| crystal | case | method | remark | result |
|---|---|---|---|---|
| interstitial H near the SiO2/GaN(1-100) interface | 0.1 Å into the amorphous SiO2 from interface 1, bonded to 1 N at charge +1, bonded to 1 N at charge -1 | HSE06 | one site in one model; the H stays a proton, with its electrons on the stack's own atoms; this method missed its lab check | transition level above valence band of GaN (0/-1) 2.95 eV; transition level below conduction band of GaN (0/-1) 0.26 eV; transition level above valence band of amorphous SiO2 (0/-1) 3.85 eV; transition level below conduction band of amorphous SiO2 (0/-1) 3.63 eV |
| interstitial O near the Al2O3/GaN(0001) interface | 0.0 Å into the GaN from interface 2, the N face, (000-1), of GaN against Al2O3, bonded to 3 Ga at charge +2, bonded to 3 Al at charge -2 | TASK | one site in one model; includes a wider rearrangement of the stack; the defect moves or rebonds away from this site; its depth differs with its charge; the same calculation in HSE06 missed its lab check | transition level above valence band of GaN (+2/0) 1.02 eV |
| •N≡Ga3 dangling bond with an added F, near the interface of Si3N4 on polar-face GaN | 1.0 Å into the GaN from interface 2, the N face, (000-1), of GaN against Si3N4 | HISS | one site in one model; a lower structure may be missing; the passivant doesn't stay bonded at the defect; the defect moves or rebonds away from this site; its depth differs with its charge; the same calculation in HSE06 missed its lab check | transition level above valence band of GaN (-1/-2) 2.32 eV |